We ran r²SCAN on YLuCl6 (C2) (remark: doubtful) and found that its CBM effective mass is 1.20 m₀. We ran PBE+D3(BJ) on an isolated sheet of alpha-platinic oxide (P-3m1, #164) (number of layers: 4) and found that its CBM effective mass is 0.92 m₀. When MgO2Zn (R-3m, #166) is calculated with GGA-PBEsol, the CBM effective mass is 0.27 m₀. When AgHgITe (Pmma, #51) is calculated with GGA-PBEsol, the CBM effective mass is 0.28 m₀. When Cl6CsRbSn (F-43m, #216) is calculated with LDA, the CBM effective mass is 0.49 m₀. When H4K2Na2S3Se (Cm, #8) is calculated with mBJ, the CBM effective mass is 0.60 m₀. When Al2GaInN6Sc2 (C2, #5) is calculated with GGA-PBE, the CBM effective mass is 0.55 m₀. We ran AM05 on Cd3MgO6Zn2 (P3m1, #156) (remark: doubtful: the gap is so narrow that the bands may be inverted) and found that its CBM effective mass is 0.08 m₀. We ran optB88-vdW on AsN5P2 (Cm, #8) (remark: doubtful) and found that its CBM effective mass is 0.88 m₀. When an isolated sheet of chromium silicon tritelluride (CrSiTe3) (R-3, #148) (number of layers: 2) is calculated with vdW-DF-cx, the CBM effective mass is 0.63 m₀. When N2O2WZr (Pc, #7) is calculated with GGA-PBE, the CBM effective mass is 0.94 m₀. We ran optB88-vdW on InN6Sc5 (C2/m, #12) and found that its CBM effective mass is 0.36 m₀. When Hf2S5Se3Sn2 (Cm, #8) is calculated with PBE+D3(BJ) (remark: doubtful), the CBM effective mass is 0.53 m₀. When AlInS3 (Cc, #9) is calculated with r²SCAN, the CBM effective mass is 0.33 m₀. We ran LDA on an isolated sheet of beta-gallium monosulfide (1-layer) and found that its CBM effective mass is 0.51 m₀. When CsPbIBr2 (P4/mmm) is calculated with GLLB-SC, the CBM effective mass is 0.21 m₀. When an isolated sheet of P-aurous bromide (number of layers: 2) is calculated with r²SCAN+D3(BJ), the CBM effective mass is 0.82 m₀. We ran GGA-PBE on S2SeTe2Zn5 (Imm2, #44) and found that its CBM effective mass is 0.10 m₀. When Bi3KS6Tl2 (C2/m, #12) is calculated with LAK, the CBM effective mass is 0.26 m₀. We ran GGA-PBE on AgBeGaS3 (P-1, #2) and found that its CBM effective mass is 0.24 m₀. When an isolated sheet of alpha-diarsenic tritelluride (C2/m, #12) (number of layers: 2) is calculated with r²SCAN+D3(BJ), the CBM effective mass is 0.09 m₀. We ran LDA on MoSeTe3W (Pm, #6) (remark: doubtful) and found that its CBM effective mass is 0.51 m₀. We ran LDA on Se3TeW2 (Pmc2_1, #26) (remark: doubtful) and found that its CBM effective mass is 0.44 m₀. We ran rev-vdW-DF2 on AgCrP2Se6 (C2) and found that its CBM effective mass is 0.83 m₀. When a sheet of CuI (P4/nmm) (1 layer) is calculated with GLLB-SC, the CBM effective mass is 0.39 m₀. We ran GGA-PBE on GaAl3B2As4P2 (Cm) and found that its CBM effective mass is 0.28 m₀. When Cu2WP2Cl2 (Fmm2) is calculated with PBE+D3(BJ) (remark: doubtful: the gap is so narrow that the bands may be inverted), the CBM effective mass is 1.19 m₀. We ran GGA-PBEsol on In5GaAl4P10 (Pm) (remark: doubtful) and found that its CBM effective mass is 0.37 m₀. We ran revTPSS on Al3N5ScY (Cm, #8) and found that its CBM effective mass is 0.41 m₀. When CdCs2O6S2 (R-3m, #166) is calculated with GGA-PBEsol, the CBM effective mass is 0.57 m₀. We ran PBE+D3(BJ) on Mo2S2SeTe (Pm, #6) (remark: doubtful) and found that its CBM effective mass is 0.89 m₀. When BrMg2P (P-6m2, #187) is calculated with GLLB-SC, the CBM effective mass is 0.33 m₀.